| crystal | symmetry | case | method | bulk modulus K [GPa] |
|---|---|---|---|---|
| AlTi2V2N3 | P63/mmc, #194 | spin-unpolarized | r²SCAN | 230 |
| MgCd2ZnTe4 | I-4 | - | r2SCAN+rVV10 | 44 |
| BaLu2Te4 | Pnma, #62 | - | r²SCAN | 44 |
| Ti4MoC4N | R-3m | - | r²SCAN | 289 |